Simulation summary

formula  space group  system  theory  effective mass of electrons [m₀]  expt.
LaTiNO2  I212121  -  SCAN  1.13  -
γ-Si₃N₄  Fd3̄m, No. 227  biaxial ε_∥ = -1.6%, (110) plane  PBEsol  0.39  Si3N4 (amorphous): electron mass 0.5 m_e (film, approximate value)